r²SCAN+rVV10 run on hydroxylated TiO₂ (anatase) (001), 4.7 terminal OH/nm^2, reaction O-H* + TiCp(OMe)3 → O-Ti(C5H5)(OMe)2* + MeOH (first ligand exchange), 1.28 nm² cell finished: d(H–O) at the TS (bond formed) = 1.22 Å, d(Ti–O) at the TS (bond formed) = 2.84 Å, R(O-H) in the transition-state geometry, bond broken = 1.19 Å, R(Ti-O) in the transition-state geometry, bond broken = 1.98 Å, lower bound on the imaginary frequency of the transition state = 286 cm-1
r²SCAN+rVV10 run on RuO₂(110) surface, no adsorbates or surface termination groups, reaction H2O → OH* + H* (dissociative adsorption), 1.18 nm² cell (remark: r2SCAN+rVV10's magnetism here may be an artefact) finished: R(H-O) in the transition-state geometry, bond broken = 1.20 Å, lower bound on the imaginary frequency of the transition state = 1015 cm-1